Within r²SCAN, GdRhGa (space group No. 63) (remark: doubtful: it includes the strain energy of another functional's geometry) is found to have an energy relative to the P-62m structure of 13.41 meV/atom.

ZrRuSi (space group No. 62) was studied in PET-MAD-S 1.6 (machine-learned potential), where its energy relative to the P-62m structure equals 20.37 meV/atom.

Ca₂In (space group No. 139) was studied in optB88-vdW (remark: doubtful: it includes the strain energy of another functional's geometry), where its energy relative to the P-62m structure equals 47.50 meV/atom.

Within LDA, CoNiAs (space group No. 216) (remark: doubtful: it includes the strain energy of another functional's geometry) is found to have an energy relative to the P-62m structure of 5.49 meV/atom.